Simulation summary

Calculations on Ag1 Ba2 In4 Sn3 (space group P$\bar{4}$m2, tetragonal) with r²SCAN yield a permittivity at 633 nm (ε1) of -0.23 and a permittivity at 633 nm (ε2) of 21.
Calculations on Ca2 Ge4 Pt3 Ta1 (space group P$\bar{4}$m2, tetragonal) with r²SCAN yield a permittivity at 633 nm (ε1) of -0.40 and a permittivity at 633 nm (ε2) of 20.
Calculations on La5 S8 Y3 (space group R$\bar{3}$m, rhombohedral) with r²SCAN yield a permittivity at 633 nm (ε1) of -4.1 and a permittivity at 633 nm (ε2) of 2.3.
Calculations on Ag4 Mg2 Y1 Zn1 (space group R$\bar{3}$m, rhombohedral) with r²SCAN yield a permittivity at 633 nm (ε1) of -10 and a permittivity at 633 nm (ε2) of 10.
With r²SCAN, we obtain for Al3 Cu2 Sr4 (space group C2/m, monoclinic) a permittivity at 633 nm (ε1) of -7.4 and a permittivity at 633 nm (ε2) of 12.
With r²SCAN, we obtain for Al1 Au6 In1 Sr2 (space group C2/m, monoclinic) a permittivity at 633 nm (ε1) of -9.7 and a permittivity at 633 nm (ε2) of 14.
With r²SCAN+rVV10, we obtain for La2 P1 S1 (space group R$\bar{3}$m, rhombohedral) a permittivity at 633 nm (ε1) of 4.2 and a permittivity at 633 nm (ε2) of 0.70.
Calculations on La8Au2Al (space group Imm2) with r²SCAN yield a permittivity at 633 nm (ε1) of -13 and a permittivity at 633 nm (ε2) of 24.